the gas-phase dissociation NbCl4(NHtBu) → NbCl3(NHtBu) + Cl was studied in B2GP-PLYP-D3(BJ)//ωB97X-D3(BJ) (remark: not checked against measurements), where its bond dissociation energy at 0 K equals 3.06 eV.

Within ωB97M-V//ωB97X-D3(BJ), the gas-phase dissociation V(NtBu)I3 → VI3 + NtBu (remark: not checked against measurements; the double hybrid and the other functionals disagree) is found to have a bond dissociation energy at 0 K of 3.63 eV.